Simulation summary

AlGa2IrSc3Ge2 (space group Amm2) by r2SCAN → DOS(EF) 0.26 per eV per atom
IrAgBa2O6 (space group Fm-3m) by r2SCAN → DOS(EF) 0.56 per eV per atom
GaCoFeTa (space group F-43m) by r2SCAN → DOS(EF) 0.28 per eV per atom
Sn2Ga2In5 (space group C2/m) by r2SCAN → DOS(EF) 0.34 per eV per atom
ZnCu2Ba (space group Pmmn) by r2SCAN → DOS(EF) 0.58 per eV per atom
MnU6 (space group I4/mcm) by r2SCAN → DOS(EF) 1.88 per eV per atom
Al3PdBa (space group I4mm) by r2SCAN → DOS(EF) 0.45 per eV per atom
CoDySi (space group Pnma) by r2SCAN → DOS(EF) 0.65 per eV per atom